Cr1 Nb5 [#65], at 20 GPa; AM05; D(E) averaged from about 0.2 eV below to about 0.2 eV above EF: 1.148 states/eV per atom
Al1 O1 Sr3 [#221]; PBEsol; D(E) averaged from about 0.4 eV below to about 0.4 eV above EF: 0.704 states/eV per atom
I6 Mg1 Pb2 [#12]; HSE12s; theoretical min. direct gap: 3.332 eV
Ag3 Ba2 P1 [#25]; PBEsol (remark: without LO-TO splitting); highest-frequency Γ mode without LO–TO splitting: 261 cm-1
Ag3 Al1 Sr2 [#8]; LDA; D(E) averaged from about 0.2 eV below to about 0.2 eV above EF: 0.604 states/eV per atom; directionally averaged bare plasma frequency: 3.373 eV; ρ × λ (directional average): 20.35 10⁻¹⁶ Ω m²
Hf1 N6 Y4 Zr1 [#12]; PBEsol; lowest zone-centre optic mode frequency (negative when imaginary): 126.9 cm-1
baddeleyite-type TiO2 [#14], +1.5% shear deformation between [100] and [010]; PBEsol (remark: without LO-TO splitting); highest-frequency Γ mode without LO–TO splitting: 780 cm-1; vs experiment: unstrained TiO2 (rutile, P42/mnm): highest zone-centre phonon = 826 cm⁻¹ (Raman-active B2g mode)
Fe4 Ni5 [#139]; PBEsol+DMFT; theoretical bandgap: 0.00 eV